Simulation summary

According to optB88-vdW, a (010)-oriented surface of LaCO [C2/m] (4.0 Å film) has an electron affinity of 1.63 eV.
At the optPBE-vdW level, a (100)-oriented surface of Sr2HfS4 [Pbam] (14.6 Å film) shows an electron affinity of 3.92 eV.
At the r2SCAN+rVV10 level, a (100)-oriented surface of Na2CdSiSe4 [I-42m] (11.2 Å film) shows an electron affinity of 3.54 eV.
At the r2SCAN meta-GGA level, a (11-20)-oriented surface of BaGeOsO6 [P312] (7.7 Å film) shows an electron affinity of 5.01 eV.
At the rVV10 level, a two-dimensional crystal of MoNCl3 [P-1] (1 layer) shows an electron affinity of 6.13 eV.
According to DFT (PBEsol), a (010)-oriented surface of RbGaP [C2/m] (5.9 Å film) has an electron affinity of 2.49 eV.
At the DFT (PBEsol) level, a (100)-oriented surface of CaHOF [Pmn21] (8.8 Å film) shows an electron affinity of 1.33 eV.
According to r2SCAN meta-GGA, a (10-10)-oriented surface of KRhSe2 [P-3m1] (13.2 Å film) has an electron affinity of 3.26 eV.
At the HSE06 hybrid DFT level, a (111)-oriented surface of Rb2ZrBr6 [Fm-3m] (18.4 Å film) shows an electron affinity of 3.15 eV.
According to r2SCAN meta-GGA, a (100)-oriented surface of NaMg2AlSe4 [I-42m] (9.4 Å film) has an electron affinity of 3.66 eV.
At the PBEsol+D3(BJ) level, the (010) surface of Mg2GeSiN4 [Pmn21] (11.4 Å film) shows an electron affinity of 2.10 eV.
According to GAM, a (010)-oriented surface of ZnWO4 [P21/c] (9.3 Å film) has an electron affinity of 4.27 eV.
At the r2SCAN+rVV10 level, the (010) surface of In2MnTeO8 [Cmmm] (10.4 Å film) shows an electron affinity of 6.56 eV.
According to HSE06 hybrid DFT, a (001)-oriented surface of LuMoO4Cl [P-1] (13.0 Å film) has an electron affinity of 5.18 eV.
According to vdW-DF-cx, a (100)-oriented surface of CdZnO2 [Pna21] (8.8 Å film) has an electron affinity of 4.82 eV.
At the DFT (PBEsol) level, a (010)-oriented surface of Rb2CaSn2Se4 [C2/m] (8.3 Å film) shows an electron affinity of 3.17 eV.